Simulation summary

1. monoclinic CoZnB (space group No. 11): DFT (r2SCAN) net magnetic moment μ 0.00 μB/atom
2. BaZnTi2N4 (space group Pc): DFT (r2SCAN) net magnetic moment μ 0.00 μB/atom
3. tetragonal ZIS (ZnIn<sub>2</sub>S<sub>4</sub>) (space group No. 82): DFT (r2SCAN) net magnetic moment μ 0.00 μB/atom
4. tetragonal YAgOTe (space group No. 129): DFT (r2SCAN) net magnetic moment μ 0.00 μB/atom
5. monoclinic V<sub>7</sub>WO<sub>16</sub> (space group No. 8): r2SCAN+U net magnetic moment μ 0.38 μB/atom
6. monoclinic LuAu<sub>2</sub>CrS<sub>4</sub> (space group No. 15): DFT (r2SCAN) net magnetic moment μ 0.00 μB/atom
7. orthorhombic ordered GaSb<sub>0.5</sub>As<sub>0.5</sub> (space group No. 33): r2SCAN+rVV10 net magnetic moment μ 0.00 μB/atom
8. rhombohedral ZrNb<sub>2</sub>O<sub>5</sub> (space group No. 148): DFT (r2SCAN) (remark: the magnetic order is undecided) net magnetic moment μ 0.03 μB/atom